Calculated properties

HSE06 gives the (Ca$_\text{Hf}$ + W$_\text{Hf}$) complex in monoclinic hafnium(IV) oxide (P2$_1$/c) (charge -1, spin 1/2, about C1 symmetry, nucleus: Ca with 7 O at 2.20 to 2.41 Å, part of the defect, 3.28 Å from the atom with the most spin) (remark: the isotropic part lacks core polarization) a smallest principal ⁴³Ca hyperfine interaction constant by absolute value of -1.93 MHz, an intermediate-magnitude principal value of the ⁴³Ca hyperfine tensor of -1.99 MHz and a largest-magnitude principal value of the ⁴³Ca hyperfine tensor of -2.77 MHz. HSE06 gives Ca on Y's site next to Ca on Y's site in cubic Y2O3 (Ia-3) (charge -1, spin 1/2, on the Y site with 6 O at a mean 2.28 Å and the Y site with 6 O at a mean 2.28 Å, about C1 symmetry, nucleus: Ca with 6 O at 2.30 to 2.49 Å, part of the defect, 2.49 Å from the atom with the most spin) (remark: this charge is never the stable one; the isotropic part lacks core polarization) a smallest principal ⁴³Ca hyperfine interaction constant by absolute value of 0.95 MHz, an intermediate-magnitude principal value of the ⁴³Ca hyperfine tensor of 1.62 MHz and a largest-magnitude principal value of the ⁴³Ca hyperfine tensor of 1.73 MHz. HSE06 gives the (Ca$_\text{Al}$ + S$_\text{N}$) complex in aluminium nitride (charge +1, spin 1/2, about Cs symmetry, nucleus: Ca with 4 N at 2.16 to 2.47 Å and 1 S at 2.47 Å, part of the defect, 2.18 Å from the atom with the most spin) (remark: the isotropic part lacks core polarization) a smallest principal ⁴³Ca hyperfine interaction constant by absolute value of -2.98 MHz, an intermediate-magnitude principal value of the ⁴³Ca hyperfine tensor of -3.33 MHz and a largest-magnitude principal value of the ⁴³Ca hyperfine tensor of -31.8 MHz.